{"compound": "rock salt indium monoselenide", "method": "GGA-PBEsol", "D_calc [g/cm^3]": 6.570, "average nearest-neighbor distance ⟨dNN⟩ [Å]": 2.904, "unit-cell edge length a [Å]": 5.808, "⟨d⟩ from the Se site to its 6 NNs [Å]": 2.904, "experiment": "InSe (phase not stated): density = 5.55 g/cm³"}
{"compound": "RuTaN", "space_group": "P4/nmm, tetragonal", "method": "WC", "electronic DOS in a window of about ±0.2 eV centered on the Fermi energy [states/eV per atom]": 0.711}
{"compound": "AuIn2", "space_group": "Fm-3m", "system": "+2% biaxial strain in the (111) plane", "method": "GGA-PBEsol", "electronic DOS in a window of about ±0.2 eV centered on the Fermi energy [states/eV per atom]": 0.351, "avg. Fermi velocity vF [10⁵ m/s]": 11.25, "direction-averaged ωp [eV]": 7.198, "free-carrier plasma energy in the ab plane [eV]": 7.267, "ħω_p,c [eV]": 7.059, "product of resistivity and electron mean free path, averaged over directions [10⁻¹⁶ Ω m²]": 11.68}
{"compound": "zinc blende indium(III) phosphide", "system": "+0.75% biaxial strain parallel to (111)", "method": "GGA-PBEsol", "bulk elastic modulus [GPa]": 64, "experiment": "unstrained InP (cubic, F-43m): bulk modulus = 71 GPa"}
{"compound": "Hf2TiC3", "space_group": "P-3m1", "method": "GGA-PBEsol", "elastic stiffness coefficient c33 [GPa]": 473.6, "elastic stiffness coefficient c44 [GPa]": 193.7, "direction-averaged ωp [eV]": 3.578, "free-carrier plasma energy in the ab plane [eV]": 3.530, "ħω_p,c [eV]": 3.672, "product of resistivity and electron mean free path, averaged over directions [10⁻¹⁶ Ω m²]": 25.14}
{"compound": "ZnMgO2", "space_group": "P3m1, trigonal", "system": "+1.5% biaxial strain parallel to (0001)", "method": "GGA-PBEsol", "calculated band gap [eV]": 1.72, "experiment": "Mg0.5Zn0.5O (alloy): band gap = 4.5 eV (film)"}
{"compound": "Sn3In", "space_group": "I4/mmm, tetragonal", "method": "r2SCAN+rVV10", "remark": "doubtful: it includes the strain energy of another functional's geometry", "enthalpy of mixing ΔH_mix with respect to pure I4/mmm indium and I4/mmm tin [meV per atom]": 1.330}
{"compound": "B2 CdCa", "space_group": "Pm-3m, cubic", "method": "GGA-PBEsol", "intrinsic resistivity at 300 K [micro-ohm cm]": 11.0}
{"compound": "zinc-blende CdTe", "space_group": "F-43m", "system": "+3% biaxial strain in the (001) plane", "method": "PET-OMAD-S (machine-learned potential)", "E_strain [meV per atom]": 7.136, "⟨σ∥⟩ (tension positive) [GPa]": 1.050}
{"compound": "platinum monosulfide (PtS)", "space_group": "P42/mmc, tetragonal", "system": "P = 2.5 GPa", "method": "GGA-PBEsol", "remark": "without LO-TO splitting", "top zone-centre optical mode [cm⁻¹]": 488}
{"compound": "beta1-trinickel silicide", "system": "-1.6% [111] uniaxial strain", "method": "GFN1-xTB (tight binding)", "remark": "without LO-TO splitting", "top zone-centre optical mode [cm⁻¹]": 163}
{"compound": "sodium azide (NaN3)", "space_group": "R-3m, rhombohedral", "system": "+2% [0001] uniaxial strain", "method": "HSE06@PBE", "calculated min. direct gap [eV]": 5.659}